Calculated properties

α-tin(II) selenide (Pnma)
functional: r2SCAN+rVV10 shifted to the HSE06 gap
calculated onset above band gap: 0.37 eV
onset of direct absorption at 10 per μm: 1.81 eV
direct absorption at 589 nm: 32 per μm
efficiency of an ideal solar cell 0.5 μm thick by direct absorption: 22.8 %

Y₁₁Nb₃O₂₄ (P1)
functional: r2SCAN shifted to the HSE06 gap
refractive index at long wavelengths: 2.01
electronic permittivity: 4.05
refractive index at 589 nm: 2.05
birefringence at long wavelengths: 0.053
birefringence at 589 nm: 0.058
Abbe number: 35

In₂GaBr₃ (Immm)
functional: r2SCAN+rVV10
quadrupole coupling size (Ga): 6.29 MHz
highest NQR line (Ga): 3.17 MHz

PdSbTe (P3m1)
functional: DFT-r2SCAN
states at Fermi level with spin-orbit coupling: 0.44 per eV per atom

CuAuIn₂S₄ (Fmm2)
functional: DFT-r2SCAN
bulk modulus: 54 GPa

CsBBr3 (Pnnm)
functional: r2SCAN+rVV10
electron effective mass: 0.58 m_e

PrTa₃O₉ (P2₁/m)
functional: DFT-r2SCAN
electrons per atom (filled shells, Pr 5d): 1.1
band centre from the valence band top (filled shells, Pr 5d): -2.76 eV
electrons per atom (filled shells, Ta 5d): 2.3
band centre from the valence band top (filled shells, Ta 5d): -3.50 eV
electrons per atom (filled shells, O 2p): 4.9
band centre from the valence band top (filled shells, O 2p): -2.14 eV

Ba₂DyPaS₆ (P2₁/c)
functional: r2SCAN+rVV10 shifted to the HSE06 gap
refractive index at long wavelengths: 2.38
electronic permittivity: 5.64
refractive index at 589 nm: 2.53
birefringence at long wavelengths: 0.012
birefringence at 589 nm: 0.014
Abbe number: 11

HfVSi (I4/mmm)
functional: DFT-r2SCAN
mean Bader charge (Hf): 1.36 e
mean Bader charge (V): 0.51 e
mean Bader charge (Si): -1.86 e

C20H14N2 (P-1)
functional: r2SCAN+rVV10
elastic constant (C44): 9.2 GPa
elastic constant (C55): 8.9 GPa
elastic constant (C66): 16.8 GPa
elastic constant (C14): 5.2 GPa
elastic constant (C15): 4.0 GPa
elastic constant (C16): 8.8 GPa

CoPd₄Pt (C2/m)
functional: DFT-r2SCAN
volume: 15 Å³/atom

SrHfN₂ (P4/nmm)
functional: DFT-r2SCAN
bulk over shear modulus: 2.57
longitudinal sound speed: 5.02 km/s
transverse sound speed: 2.54 km/s
mean sound speed: 2.85 km/s
Debye temperature: 332 K
minimum lattice thermal conductivity: 0.86 W/(m K)